Calculations on rhombohedral TaNiSi(10-11) (space group R-3m) (6.6 Å film) with HSEsol yield a density of electronic states g(E) within roughly 0.2 eV on either side of the Fermi level of 0.577 states/eV per atom.
Calculations on monoclinic Sc$_{5}$AsSe$_{5}$(100) (space group C2/m) (11.4 Å film) with r2SCAN+D3(BJ)-ATM+SOC yield a calculated band gap of 0.0 eV.
Calculations on a Vac$_{\mathrm{Ni}}^{0}$ center in rhombohedral Mg$_{2}$Ni$_{3}$B (space group R-3m) (24-atom cell, from the pure elements) with r2SCAN meta-GGA yield an energy of formation of 1.8 eV.
With r2SCAN+SOC, we obtain for tetragonal WRu$_{3}$(100) (space group I4/mmm) (5.7 Å film) a calculated band gap of 0.0 eV.
Calculations on monoclinic Zr$_{5}$TiSn$_{2}$ (space group Pm) with PET-OMAD-S (machine-learned potential) yield an E$_{form}$ of -0.4 eV per atom.
Calculations on a Ta$_{\mathrm{Hf}}$ center in trigonal Hf$_{2}$NbC$_{3}$ (space group P-3m1) (1 in 8) with SevenNet-l3i5 (machine-learned potential) yield a ΔE$_{sub}$ of 0.6 eV.
Calculations on Ca substituting for Li in LiWF6 (space group Fm-3m) (1 in 4) with r2SCAN meta-GGA (remark: doubtful: the cells may differ in a second way, such as a distortion that only some of them made, so their differences needn't come from the stated change) yield a per-atom volume change ΔV/V$_{0}$ of -6.791 %.
With PET-OMat-S (machine-learned potential), we obtain for LaY2RhPd2Sn3 (space group Amm2) a cell volume per atom of 23 Å^3/atom.
With r2SCAN+rVV10, we obtain for a Vac$_{\mathrm{Cu}}^{0}$ center (site 1 of 5) in hexagonal NiCu$_{15}$ (space group P-6m2) (48-atom cell, Cu-rich) an energy of formation of 1.3 eV.
Calculations on NiPdTl12 (space group I4/mmm) with HSE06 hybrid DFT yield a density of electronic states g(E) within roughly 0.4 eV on either side of the Fermi level of 0.429 states/eV per atom and a maximum zone-centre vibrational frequency of the computational cell of 114.2 cm-1.
Calculations on orthorhombic AgPbI$_{3}$ (space group Cmc2$_{1}$) with PET-OMAD-S+D3(BJ) (machine-learned potential) yield a VRH shear modulus G of 5.55 GPa, an isotropic Young's modulus in the Voigt–Reuss–Hill (VRH) scheme of 15.12 GPa and a ν$_{VRH}$ of 0.361.
With GGA-PBEsol, we obtain for rhombohedral CdInAsS(11-20) (space group R3m) (6.3 Å film) a γ$_{surf}$ of 0.5 J m-2.
With LAK, we obtain for a neutral Nb-on-W antisite in NbWMo6 (space group P4/mmm) (32-atom cell, from the pure elements) (remark: doubtful: it includes the strain energy of another functional's geometry) an energy of formation of -0.1 eV.
Calculations on a neutral O interstitial in Ca2Pt3Zn (space group R-3m) (24-atom cell) with r2SCAN meta-GGA yield a maximum change in position of a host atom of 0.218 angstrom.
With r2SCAN meta-GGA, we obtain for hexagonal YAuSi (space group P-62m) an E$_{form}$ of -0.9 eV per atom.
With r2SCAN meta-GGA, we obtain for tetragonal La$_{5}$AgSn$_{2}$ (space group I4/mmm) a density of electronic states g(E) within roughly 0.4 eV on either side of the Fermi level of 1.023 states/eV per atom.